DFT results

DFT (r2SCAN) gives Si-doped Al Σ5 (310)[001] symmetric tilt grain boundary (fcc) (solute on the Al site 3.0 Å away from the interface plane, boundary area of 1.01 nm² per solute atom) (remark: this method missed its lab check) a segregation energy relative to a substitutional site in bulk Al (negative = favorable segregation) of -0.06 eV. RPBE predicts that Mg at the coincidence interface of Al(111) with Ti-terminated TiN(111) (one solute atom per 0.90 nm², matched at 13:12 surface cells, rotated by 16.1°, TiN strained by -1.7% and -1.7%) (remark: not checked against measurements; an idealized interface, with no sites tried inside the TiN) has an E$_{seg}$ at the most favorable segregation site, relative to a substitutional site in bulk Al (negative if bound) of -0.15 eV.